The removal of one surface atom as GeCl4(g) on Ge(110), with one H on each top Ge atom, after replacing 8.8 H per nm² by Cl (1.36 nm² cell) was studied in rev-vdW-DF2//r²SCAN+rVV10 (remark: not checked against measurements; an upper bound), where its lowest removal energy found among the sites, with any ligands supplied by the surface equals 1.09 eV. Within rev-vdW-DF2//r²SCAN+rVV10, the removal of one surface atom as WO2F2(g) on O-precovered W(110) (θ_O = 0.5 ML, 2×1, threefold hollows) after F adsorption to a coverage of 7.1 nm⁻² (surface area of 1.13 nm² per cell) (remark: not checked against measurements; a rebuilt layer, which a real surface needn't reach; an upper bound) is found to have a lowest removal energy found among the sites, with any ligands supplied by the surface of 5.03 eV. The removal of one surface atom as SiCl(g) on 4H-SiC(000-1), with one H on each top C atom, after adsorbing 2.0 HCl per nm² (0.98 nm² cell) was studied in r²SCAN+rVV10 (remark: not checked against measurements; a rebuilt layer, which a real surface needn't reach; an upper bound; on the hexagonally stacked one of this polytype's two terraces), where its lowest removal energy found among the sites, with any ligands supplied by the surface equals 8.83 eV. The removal of one surface atom as SiCl2(g) on Si(111)-(2×2) with adatoms and rest atoms and 5.9 HCl nm⁻² adsorbed on the initially clean surface (surface area of 1.53 nm² per cell) was studied in r²SCAN+rVV10 (remark: not checked against measurements; a rebuilt layer, which a real surface needn't reach; an upper bound), where its lowest removal energy found among the sites, with any ligands supplied by the surface equals 2.06 eV. The removal of one surface atom as Ga(g) on initially bare GaAs(110), after adsorbing 13.3 O per nm² (1.35 nm² cell) was studied in r²SCAN+rVV10 (remark: not checked against measurements; a rebuilt layer, which a real surface needn't reach; an upper bound), where its lowest removal energy found among the sites, with any ligands supplied by the surface equals 6.06 eV. Within rev-vdW-DF2//r²SCAN+rVV10, the removal of one surface atom as Au(g) on F-adsorbed Au(111) (θ = 1.1 F/nm², initially adsorbate-free surface) (surface area of 0.87 nm² per cell) (remark: not checked against measurements; an upper bound) is found to have a lowest removal energy found among the sites, with any ligands supplied by the surface of 3.82 eV. The removal of one surface atom as CF4(g) on diamond(100)-(2×1), with one H on each dimer atom, after replacing 15.8 H per nm² by F (1.01 nm² cell) was studied in HSE06//r²SCAN+rVV10 (remark: not checked against measurements; an upper bound), where its lowest removal energy found among the sites, with any ligands supplied by the surface equals 6.81 eV. The removal of one surface atom as LaF3(g) on HF/hexagonal La$_2$O$_3$(0001) at 11.6 HF nm⁻², from the clean surface (surface area of 1.20 nm² per cell) was studied in r²SCAN+rVV10 (remark: not checked against measurements; a rebuilt layer, which a real surface needn't reach; an upper bound), where its lowest removal energy found among the sites, with any ligands supplied by the surface equals 4.34 eV.